DFT results

Compound; System; Theory; Remark; Forward activation barrier from the adsorbed reactant [eV]
reaction Ru(acac)2(CO)2* → Ru(acac)2(CO)* + CO* on Ru(0001); acac: acetylacetonate; RPBE//rev-vdW-DF2; the reactant is unbound in this method, so this means little; 0.04